DFT results

Task: estimate the PBEsol result for Hf2TaMo3 (space group P4mm, No. 99).
Answer: calculated band gap 0.00 eV

Task: estimate the LDA result for TiZn5Sb (space group P4/mmm).
Answer: calculated band gap 0.00 eV

Task: estimate the PBEsol+DMFT result for HfNb2MoO6 (space group R3).
Answer: calculated band gap 0.26 eV

Task: estimate the OFR2 result for RuPt5 (space group Cmmm) (on the lattice of RuIr5).
Answer: calculated band gap 0.00 eV